Rb₂Ti(IO₃)₆ [No. 148]
functional: r2SCAN
depth of the self-trapped electron's level: 1.46 eV
electron self-trapping energy: 0.65 eV
depth of the level of an electron self-trapped on Ti: 1.46 eV